Q: What does MACE-MPA-0 (machine-learned potential) give for orthorhombic In₂GaSb₂P (space group No. 44)?
A: The cell volume per atom is 30.5 Å³/atom.

Q: What does PBE+U give for tetragonal Gd₂NiIn₁₀ (space group No. 139)?
A: The cell volume per atom is 26.9 Å³/atom.